First-principles data

formula, system, functional, remark, result
a free-standing (111) film of 5 cation layers cut from polar orthorhombic (Pca21) ZrO2, "polar axis c, with 1 × (3 O replaced by 2 N) on each face per 46 Å² cell", r2SCAN on r2SCAN+rVV10 geometries, not checked against measurements; it may have no barrier to the lower form; only metastable, vacuum-level shift on going from the negatively to the positively polarised face 0.17 eV
Mo(321) with adsorbed BHBr2, -, detailed balance with unit sticking on rev-vdW-DF2, this method missed its lab check on binding energies, common logarithm of the desorption rate coefficient k_des in s⁻¹ at 200 °C -13.1; common logarithm of the desorption rate coefficient k_des in s⁻¹ at 300 °C -7.9; common logarithm of the desorption rate coefficient k_des in s⁻¹ at 400 °C -4.3